compound  space group  case  functional  remark  result
methyl-terminated OSG (SiCOH) with Me/Si ≈ 0.67 (Si₂₇C₁₈O₄₅H₅₄ cell)  -  one HF molecule, diffusion bottleneck in a single cell, its center 2.19 Å from the closest atom of the guest-free glass, closest contact d(H···H) = 1.87 Å  r²SCAN+rVV10  the glass is a bond-switching model; a lower path may be missing  diffusion jump length λ 1.7 Å; maximum displacement of any glass atom between the initial and final states of the hop 0.3 Å; ETS − E(shallower site) for that single hop at coarser settings 0.02 eV; single-hop migration barrier from the deeper site (coarser settings) 0.16 eV
4H-SiC  P63mc  N on C's site next to a vacancy of C, 4H polytype, charge +1, on the C site with 4 Si at 1.89 Å and the C site with 4 Si at 1.88 to 1.90 Å, atom: N with 4 Si at 1.88 to 1.90 Å, part of the defect  HSE06 ΔSCF on r²SCAN geometries  such values missed their lab check  N 1s core-level binding energy shift relative to substitutional N on the C site in charge state +1 -0.22 eV